DFT-r2SCAN run on monoclinic hafnia (P2_1/c, #14), interstitial Ru (Ru_i), charge 0 (remark: such values missed their lab check, which had only other elements; the frozen core may make Hf's shifts 10 to 20% too large) finished: hafnium 4f initial-state core-level shift (CLS) in binding energy with respect to the pristine crystal, for the one atom with the lower value among 2 inequivalent types 2.5 Å from the center of the defect = -0.28 eV, initial-state Hf 4f core-level binding energy shift relative to the pristine crystal for an atom 2.5 Å from the defect center (higher value of 2 inequivalent site types at that distance) = -0.17 eV, defect-induced change in the 4f binding energy of one hafnium atom 2.8 Å from the center of the defect (initial-state model, relative to the perfect crystal) = 0.06 eV, defect-induced change in the 4f binding energy of one hafnium atom 2.9 Å from the center of the defect (initial-state model, relative to the perfect crystal) = 0.15 eV, defect-induced change in the 4f binding energy of one hafnium atom 3.1 Å from the center of the defect (initial-state model, relative to the perfect crystal) = 0.03 eV, defect-induced change in the 4f binding energy of one hafnium atom 3.4 Å from the center of the defect (initial-state model, relative to the perfect crystal) = 0.09 eV